Calculated properties

Formula  Symmetry  Theory  Result
ZnSr2Te2F2  P-4m2, tetragonal  DFT (r2SCAN)  wavenumber of the lowest-lying optical phonon at the Brillouin zone centre (negative if imaginary) 64.20 cm-1; average ε_∞ 5.146; directionally averaged long-wavelength refractive index 2.268
Fr2MgZnI6  P-3m1  B3PW91  ω_max(Γ) of the simulation cell 220.2 cm-1
In3Al2P2Sb3  R3m  PET-OMat-S (machine-learned potential)  wavenumber of the lowest-lying optical phonon at the Brillouin zone centre (negative if imaginary) 25.28 cm-1
IrRuSrAs2  I-4m2, tetragonal  DFT (PBEsol)  calculated band-gap energy 0.00 eV